First-principles data

Formula & Method & Result \\
\hline
Σ5 twist (100) grain boundary in Cu with its roomy atom taken out and S for its tight atom & PET-MAD (a learned potential) & mean segregation energy ΔE_seg per point defect -0.594 eV; excess volume per unit area 0.938 Å \\
Σ11(332) GB in Cu with interstitial C at site 1 & PET-MAD (a learned potential) & mean segregation energy ΔE_seg per point defect -0.42 eV; interfacial energy of the grain boundary 0.544 J m⁻²; excess volume per unit area 0.313 Å \\